Q: What does GGA-PBEsol give for Al substituting for Mo in a sheet of MoTe2 (6.25% Al)?
A: The electron affinity is 4.68 eV.